First-principles data

compound  case  functional  remark  result
decomposition of adsorbed CHCO to adsorbed CH and adsorbed CO on the Ru(10-15) surface  -  optB88-vdW//rev-vdW-DF2  the same calculation in rev-vdW-DF2 missed its lab check  activation barrier from the adsorbed reactant 0.58 eV
Al–Cl bond cleavage in adsorbed AlCl on Rh(111), leaving Al* and Cl*  -  rev-vdW-DF2  this method missed its lab check  activation barrier from the adsorbed reactant 0.90 eV; energy of the transition state relative to the gas-phase reactant -2.43 eV
H2O(ads) → OH(ads) + H(ads) on Mo(110) at an O precoverage of 10.7 nm⁻²  cell cross-section 1.12 nm^2  RPBE//rev-vdW-DF2  the layer rearranges into a lower form than its reference; the layer has a lower arrangement that the search missed; counts from the reactant's rearranged layer  activation barrier from the adsorbed reactant 0.85 eV; reverse activation barrier from the separately adsorbed products 1.64 eV
splitting of chemisorbed SiBrI2 into adsorbed SiBrI and an iodine adatom on Si-terminated C54-type TiSi2(111)  -  r²SCAN+rVV10//rev-vdW-DF2  the same calculation in rev-vdW-DF2 missed its lab check  activation barrier from the adsorbed reactant 0.07 eV
H loss from CNH* to give CN* and H* on the Si-terminated (10-11) facet of hexagonal-phase MoSi2  -  r²SCAN+rVV10//rev-vdW-DF2  the same calculation in rev-vdW-DF2 missed its lab check  activation barrier from the adsorbed reactant 1.31 eV
the reaction CHCHCHCHCHC* → CHCHCCHCHC* + H* on Ni(111)  -  optB88-vdW//rev-vdW-DF2  the same calculation in rev-vdW-DF2 missed its lab check  activation barrier from the adsorbed reactant 0.70 eV
elementary step Al(C2H5)3Br* + * → Al(C2H5)2Br* + C2H5* on Al-terminated Al3Ta(110)  -  optB88-vdW//rev-vdW-DF2  the same calculation in rev-vdW-DF2 missed its lab check; only an estimate, as no saddle converged  activation barrier from the adsorbed reactant 0.39 eV
dissociation of CHNH2* into CNH2* and H* on N-terminated ε-TaN(10-11)  -  rev-vdW-DF2  this method missed its lab check  activation barrier from the adsorbed reactant 0.96 eV
the reaction AlBr2* → AlBr* + Br* on Al-terminated γ-TiAl(110)  -  RPBE//rev-vdW-DF2  -  activation barrier from the adsorbed reactant 0.29 eV
surface reaction RhH(PF3)4_ads → Rh(PF3)4_ads + H_ads on RhAl(110), Al/Rh termination  -  rev-vdW-DF2  this method missed its lab check; further bonds break past the saddle  activation barrier from the adsorbed reactant 0.23 eV; energy of the transition state relative to the gas-phase reactant -0.34 eV
the reaction SiCl2N(C(CH3)(NCH(CH3)2))(CH(CH3)2)* → SiClN(C(CH3)(NCH(CH3)2))(CH(CH3)2)* + Cl* on Si-terminated CoSi2(111)  -  RPBE//rev-vdW-DF2  -  activation barrier from the adsorbed reactant 0.44 eV
reaction Ir(MeCp)(cod)* → Ir(cyclo[CCH2CH2CHCHCH2CH2CH])(MeCp)* + H* on Ir(111) precovered with 0.6 (MeCp) per nm²  1.61 nm² cell, cod: 1,5-cyclooctadiene  r²SCAN+rVV10//rev-vdW-DF2  the same calculation in rev-vdW-DF2 missed its lab check on clean surfaces' barriers  activation barrier from the adsorbed reactant 0.33 eV